Compound	Symmetry	Case	Method	Result
TiNbC<sub>2</sub>	R-3m	-	WC	N(E) within ~0.4 eV of E<sub>F</sub> 0.319 states/eV per atom
Zr<sub>2</sub>FeCo<sub>3</sub>	R-3m	sodium substitutional on zirconium, 12.5% Na doping	vdW-DF-cx	N(E) within ~0.4 eV of E<sub>F</sub> 1.153 states/eV per atom; near-E<sub>F</sub> spin polarization -23.65 %; cell spin magnetic moment 13.16 Bohr magnetons; maximum local spin moment 1.985 Bohr magnetons
ordered TiSi<sub>0.5</sub>Ge<sub>0.5</sub>	Pmmm	-	DFT (PBEsol)	N(E) within ~0.4 eV of E<sub>F</sub> 0.634 states/eV per atom
TaW2Mo2N5	P-6m2	neutral Ta vacancy, 40-atom cell	DFT (PBE)	N(E) within ~0.4 eV of E<sub>F</sub> 0.483 states/eV per atom
W3MoB8	P3m1	neutral Mo vacancy, 48-atom cell	DFT (PBEsol)	N(E) within ~0.4 eV of E<sub>F</sub> 0.268 states/eV per atom
Ga	Cmce	-	DFT (PBE)	N(E) within ~0.4 eV of E<sub>F</sub> 0.247 states/eV per atom
Ge<sub>11</sub>Si<sub>4</sub>C	Pm	-	rev-vdW-DF2	N(E) within ~0.4 eV of E<sub>F</sub> 0.088 states/eV per atom
CuAl2-type CrSb<sub>2</sub>	-	neutral antisite antimony on the chromium sublattice, 24-site supercell	AM05	N(E) within ~0.4 eV of E<sub>F</sub> 0.667 states/eV per atom; near-E<sub>F</sub> spin polarization 16.02 %; cell spin magnetic moment 12.33 Bohr magnetons; maximum local spin moment 2.362 Bohr magnetons